Compound  Symmetry  Functional  Remark  Result
Mg$_2$Hf$_3$O$_8$(0001)  P6$_3$mc  DFT (r2SCAN)  may be polar  surface energy γ 1.03 J/m2
Ti$_4$VC$_2$N$_3$  R$\bar{3}$m  DFT (r2SCAN)  -  net spin moment 0.00 Bohr magnetons per atom
Sc24GeTe11S24  Pmmm  r²SCAN with spin-orbit coupling  -  Rashba character of the spin texture around the conduction band minimum in r²SCAN 0.00 %; valence-band-edge valley splitting calculated with r²SCAN 0.000 meV
Ba$_7$Bi$_2$V$_6$O$_{25}$  P1  DFT (r2SCAN)  -  net spin moment 0.00 Bohr magnetons per atom